Simulation summary

MACE-MPA-0 (machine-learned potential) run on VTiO4 (space group I-4m2, #119), biaxially strained by -1.5% in the (001) plane finished: ΔE vs. the undeformed cell = 3.491 meV/atom, average in-plane stress (tensile positive) = -3.116 GPa
PET-MAD-S 1.6 (machine-learned potential) run on Sn4C3Ge (space group P3m1, #156), biaxially strained by +0.75% in the (11-20) plane finished: ΔE vs. the undeformed cell = 1.262 meV/atom, average in-plane stress (tensile positive) = 1.450 GPa
PBE run on Bi4O4SeTe (space group C2/m), +3% uniaxial strain along [001], other dimensions held finished: ΔE vs. the undeformed cell = 6.764 meV/atom, applied uniaxial stress (σ > 0 for tension) = 3.750 GPa
MACE-MPA-0 (machine-learned potential) run on CrVB7C (space group Pm, #6), biaxially strained by +1.5% in the (001) plane finished: ΔE vs. the undeformed cell = 5.781 meV/atom, average in-plane stress (tensile positive) = 7.957 GPa
EAM (force field) run on AlAu2Mg (space group P6_3/mmc, #194), -1% [0001] uniaxial strain finished: ΔE vs. the undeformed cell = 0.689 meV/atom, applied uniaxial stress (σ > 0 for tension) = -1.169 GPa
SevenNet-l3i5 (machine-learned potential) run on MnTiSr2O6 (space group P4/mmm, #123), biaxially strained by -1.6% in the (001) plane (remark: not the ground state) finished: ΔE vs. the undeformed cell = 4.860 meV/atom, average in-plane stress (tensile positive) = -4.136 GPa
MACE-MPA-0 (machine-learned potential) run on MnFeNi6 (space group P4/mmm), +2% biaxial strain in the (001) plane finished: ΔE vs. the undeformed cell = 6.900 meV/atom, average in-plane stress (tensile positive) = 4.637 GPa
PBEsol run on ordered Ta0.5Nb0.5VO5 (space group Pm, #6), biaxially strained by +2.4% in the (100) plane finished: ΔE vs. the undeformed cell = 14.38 meV/atom, average in-plane stress (tensile positive) = 6.520 GPa
PET-OMAD-S+D3(BJ) (machine-learned potential) run on Si2N2O (space group Cmc21), +1% uniaxial strain along [001], other dimensions held finished: ΔE vs. the undeformed cell = 1.074 meV/atom, applied uniaxial stress (σ > 0 for tension) = 2.890 GPa
PET-OMat-S (machine-learned potential) run on L12 Co3Ti, ε_biax = -3% in the (110) plane, all other strains zero finished: ΔE vs. the undeformed cell = 31.17 meV/atom, average in-plane stress (tensile positive) = -16.14 GPa
r²SCAN run on NdRh3C (space group Pm-3m), +1.5% biaxial strain in the (001) plane, other dimensions held finished: ΔE vs. the undeformed cell = 8.468 meV/atom, average in-plane stress (tensile positive) = 6.131 GPa
BLYP run on wurtzite AlP, -2% [1-100] uniaxial strain finished: ΔE vs. the undeformed cell = 3.410 meV/atom, applied uniaxial stress (σ > 0 for tension) = -2.476 GPa
PET-MAD-S 1.6 (machine-learned potential) run on ordered In0.75Al0.25N (space group Pm, #6), -0.75% [010] uniaxial strain finished: ΔE vs. the undeformed cell = 0.501 meV/atom, applied uniaxial stress (σ > 0 for tension) = -1.480 GPa
GFN1-xTB (tight binding) run on ordered GaP0.5As0.5 (space group P-4m2, #115), biaxially strained by +0.5% in the (100) plane finished: ΔE vs. the undeformed cell = 0.407 meV/atom, average in-plane stress (tensile positive) = 0.591 GPa
PBE run on VAlZn4O8 (space group P2/m, #10), +1.6% [001] uniaxial strain finished: ΔE vs. the undeformed cell = 1.236 meV/atom, applied uniaxial stress (σ > 0 for tension) = 2.809 GPa
PET-OMat-S (machine-learned potential) run on NbTiSi4 (space group F222, #22), biaxially strained by -3.6% in the (010) plane finished: ΔE vs. the undeformed cell = 53.09 meV/atom, average in-plane stress (tensile positive) = -17.33 GPa